First-principles data

When an O atom (bonded to 1 Ga and 2 Zn; 2.66 Å from the defect) at an O vacancy with one H 3.5 Å away (charge -1; as H on metal; the missing O was bonded to 2 Ga and 1 Zn; the metals nearest to the vacant site are Ga at 1.3 Å, Ga at 1.8 Å, Zn at 2.1 Å, Ga at 3.2 Å and Ga at 3.5 Å) in amorphous Ga-Zn oxide (Ga:Zn = 2:1) is calculated with LAK on r2SCAN geometries (remark: such values missed their lab check; a learned potential made the glass; metals trap two of the electrons), the ¹⁷O quadrupole coupling C_Q (eQV_zz/h) is -5.24 MHz.